compound & space group & case & theory & remark & bulk modulus [GPa] & measured \\
\hline
KNa2P & Pmmn & - & PET-OMat-S (machine-learned potential) & - & 16 & - \\
orthorhombic Hf$_{3}$PO & Cmcm, orthorhombic & with the lattice vectors of Hf$_{3}$PN & PBEsol & - & 185 & - \\
trigonal InB$_{2}$NSb$_{2}$ & P3m1, trigonal & with the lattice vectors of GaB$_{2}$NSb$_{2}$ & r2SCAN & - & 144 & - \\
orthorhombic In$_{2}$AuPt$_{3}$Ce$_{4}$ & Amm2, orthorhombic & - & PET-OMat-S (machine-learned potential) & - & 87 & - \\
orthorhombic Pt$_{3}$CoFe$_{2}$ & Cmmm, orthorhombic & - & PET-OMat-S (machine-learned potential) & - & 173 & - \\
orthorhombic Cu$_{2}$Sr$_{2}$SiGe$_{3}$ & Amm2, orthorhombic & - & PBEsol & - & 72 & - \\
cubic Si$_{3}$Sb$_{4}$ & P$\bar{4}$3m, cubic & - & PET-OMat-S (machine-learned potential) & - & 43 & - \\
monoclinic SnLa$_{4}$AsTe$_{2}$ & P2/m, monoclinic & - & MACE-MPA-0 (machine-learned potential) & - & 51 & - \\
hexagonal PtTiSi & P$\bar{6}$2m, hexagonal & - & SevenNet-l3i5 (machine-learned potential) & - & 183 & - \\
monoclinic Pb$_{4}$Fe$_{3}$ & C2/m, monoclinic & - & PET-OMat-S (machine-learned potential) & - & 57 & - \\
orthorhombic HgCdSSe & Ima2, orthorhombic & - & LDA & - & 62 & - \\
SrAl2ZrO6 & P4/mmm & - & rigid-ion Morse (force field) & - & 206 & - \\
NaCl-type uranium arsenide & - & - & r2SCAN & doubtful & 71 & bulk modulus = 100.7 GPa (6-coordinated) \\
tetragonal SnGe$_{3}$C$_{6}$ & I$\bar{4}$m2, tetragonal & - & GFN1-xTB (tight binding) & - & 194 & - \\
orthorhombic ZnHg$_{2}$MgTe$_{4}$ & Pmm2, orthorhombic & - & PET-OMAD-S (machine-learned potential) & - & 41 & - \\
rhombohedral MgGe$_{2}$ & R$\bar{3}$m, rhombohedral & - & LDA & - & 56 & - \\
orthorhombic Zn$_{2}$CaO$_{3}$ & Immm, orthorhombic & - & LDA & - & 156 & - \\
Sr2ZrIrO6 & C2/m & - & MACE-MPA-0 (machine-learned potential) & - & 152 & - \\
InAlO3 & R3c & on the lattice of BiAlO3 & MACE-MPA-0 (machine-learned potential) & - & 106 & - \\
hexagonal RbGeBi & P6$_{3}$mc, hexagonal & - & N12 & - & 21 & - \\
Sr2NiAu & P63/mmc & - & r2SCAN & - & 28 & - \\
rhombohedral Ni$_{7}$W$_{6}$ & R$\bar{3}$m, rhombohedral & - & MEAM (force field) & - & 326 & - \\
cubic Au$_{3}$V & Pm$\bar{3}$m, cubic & with the lattice vectors of VPt$_{3}$ & HSE06 & doubtful: the result may have an error that comes from the set-up or the analysis & 206 & - \\
orthorhombic Ni$_{3}$CoTa$_{4}$Si$_{4}$ & Pmm2, orthorhombic & - & PET-OMat-S (machine-learned potential) & doubtful: the cell is unstable against strain in DFT & 166 & - \\